Computed values

| Compound | Space group | Case | Method | Remark | Spin-up minus spin-down p occupation in the atom's PAW sphere [electrons] |
|---|---|---|---|---|---|
| monoclinic ZrO$_2$ | P2$_1$/c, no. 14 | complex formed by a nitrogen-for-oxygen substitution and a silicon-for-zirconium substitution, charge 0, spin 1/2, on the O site with 4 Zr at a mean 2.21 Å, about C1 symmetry, nucleus: O with 3 Zr at 2.07 to 2.17 Å, 2.41 Å from the atom with the most spin | hybrid DFT (HSE06) | this charge is never the stable one | 0.116 |
| c-BN | - | magnesium-for-boron substitution, charge +1, spin 1, about C3v symmetry, nucleus: N with 3 B at 1.51 to 1.53 Å and 1 Mg at 1.85 Å, with the most spin, mean of 3 alike | hybrid DFT (HSE06) | probably depends on the cell's size | 0.228 |
| HfSiO$_4$ | I4$_1$/amd, no. 141 | complex formed by a phosphorus-for-silicon substitution and a phosphorus-for-silicon substitution, charge -1, spin 1/2, about C1 symmetry, nucleus: O with 1 P at 1.58 Å and 2 Hf at 2.17 to 2.35 Å, 3.15 Å from the atom with the most spin | hybrid DFT (HSE06) | this charge is never the stable one | 0.012 |
| sinoite (Si$_2$N$_2$O) | - | complex formed by a boron-for-silicon substitution and a boron-for-silicon substitution, charge -1, spin 1/2, about C1 symmetry, nucleus: N with 2 B at 1.68 to 1.69 Å and 1 Si at 1.79 Å, with the most spin | hybrid DFT (HSE06) | - | 0.556 |
| beta-Ga2O3 | C2/m | Fe on Ga's site next to Mg on Ga's site, charge +1, spin 3/2, on the Ga site with 6 O at a mean 2.00 Å and the Ga site with 6 O at a mean 2.00 Å, about C1 symmetry, nucleus: O with 1 Fe at 1.91 Å, 2 Ga at 1.91 to 2.07 Å and 1 Mg at 2.20 Å, 1.91 Å from the atom with the most spin | hybrid DFT (HSE06) | the ground state is unsure | -0.021 |
| MgO | - | complex formed by a boron-for-magnesium substitution and a scandium-for-magnesium substitution, charge +1, spin 1/2, about Cs symmetry, nucleus: O with 5 Mg at 1.97 to 2.05 Å, 2.77 Å from the atom with the most spin | hybrid DFT (HSE06) | - | 0.020 |
| alpha-Al$_2$O$_3$ | - | complex formed by a fluorine-for-oxygen substitution and an yttrium-for-aluminum substitution, charge 0, spin 1/2, about C1 symmetry, nucleus: O with 4 Al at 1.85 to 1.96 Å, 3.53 Å from the atom with the most spin | hybrid DFT (HSE06) | this charge is never the stable one | 0.018 |
| rutile TiO$_2$ | - | chromium-for-titanium substitution, charge 0, spin 1, about C2 symmetry, nucleus: O with 1 Cr at 1.76 Å and 2 Ti at 2.09 Å, 1.76 Å from the atom with the most spin | hybrid DFT (HSE06) | - | -0.102 |
| rutile GeO$_2$ | - | complex formed by a silicon-for-germanium substitution and a vacant germanium site, charge -2, spin 1, about C1 symmetry, nucleus: O with 1 Si at 1.80 Å and 2 Ge at 1.90 to 1.96 Å, 6.33 Å from the atom with the most spin | hybrid DFT (HSE06) | - | 0.098 |
| alpha-quartz SiO2 | P3221 | S on O's site next to a vacancy of Si, charge -1, spin 1/2, about C1 symmetry, nucleus: O with 1 Si at 1.58 Å, 2.22 Å from the atom with the most spin | hybrid DFT (HSE06) | this charge is never the stable one | 0.239 |
| bixbyite In$_2$O$_3$ | Ia$\bar{3}$, no. 206 | palladium-for-indium substitution, charge 0, spin 1/2, on the In site with 6 O at a mean 2.18 Å, about Ci symmetry, nucleus: O with 1 Pd at 2.06 Å and 3 In at 2.17 to 2.24 Å, 2.06 Å from the atom with the most spin, mean of 2 alike | hybrid DFT (HSE06) | - | 0.013 |
| wurtzite AlN | P63mc | Hf on Al's site next to Si on Al's site, charge -1, spin 1/2, about Cs symmetry, nucleus: N with 1 Si at 1.85 Å, 3 Al at 1.86 to 1.93 Å and 1 Hf at 2.93 Å, 2.93 Å from the atom with the most spin | hybrid DFT (HSE06) | - | 0.017 |